Simulation summary

crystal & system & functional & remark & result \\
\hline
dissociation of Si(CH$_{3}$)$_{3}$(OC(CH$_{3}$)(CHC(CH$_{3}$)(O)))* into acac* and Si(CH$_{3}$)$_{3}$* on the Pt(111) surface & acac: acetylacetonate & harmonic transition-state theory on optB88-vdW//rev-vdW-DF2 & the same calculation in rev-vdW-DF2 missed its lab check on barriers & log10 of the forward rate coefficient in s⁻¹ at 200 °C -2.2; log10 of the forward rate coefficient in s⁻¹ at 300 °C 0.2; log10 of the forward rate coefficient in s⁻¹ at 400 °C 1.9; log10(k$_{rev}$/s⁻¹) at 300 °C, per site at unit coverages 1.0; log10 of the reaction probability per incident gas molecule at 300 °C -3.4 \\
C vacancy near the SiO$_{2}$ interface on both polar faces of 4H-SiC (model 3) & 3.2 Å into 4H-SiC from interface 2 (C face, (000-1), 4H-SiC/SiO$_{2}$), site bonded to 4 Si & DFT-HSE06 & one site in one model; the carrier is trapped on other atoms nearby; involves a charge that breaks a bond of the interface's own; this method missed its lab check & A$_{iso}$(C-13) at the site of maximum spin density, q = -1 65.0 MHz \\
zincblende GaAs & chromium at the gallium position (CrGa), charge 0, spin 3/2, about C3v symmetry, nucleus: Cr with 4 As at 2.46 to 2.47 Å, part of the defect and with the most spin & DD-PBE0 on HSE06 geometries & not checked against measurements & chromium-53 nuclear quadrupole coupling constant (NQCC) 26.2 MHz \\
diamond cubic Si & gallium–tellurium complex (GaSi–TeSi), lowest-energy configuration for each charge state & DD-r²SCAN & - & Ω$_{rel}$ for q = +1 with E$_{F}$ at the valence-band maximum 15.8 Å³; defect relaxation volume in charge state +1 at E$_{F}$ = E$_{CBM}$ 13.0 Å³; linear strain dependence of the formation energy under in-plane biaxial tension on (001), defect charge +1, Fermi level pinned at the valence band edge -123 meV/%; rate of change of the formation energy with uniaxial-stress tensile strain along [110], q = +1, Fermi energy at the valence band edge, lowest value over orientations -60 meV/%; upper limit over orientations of the formation energy vs. tensile strain slope, uniaxial stress along [110], charge +1, Fermi energy at the valence band edge -56 meV/% \\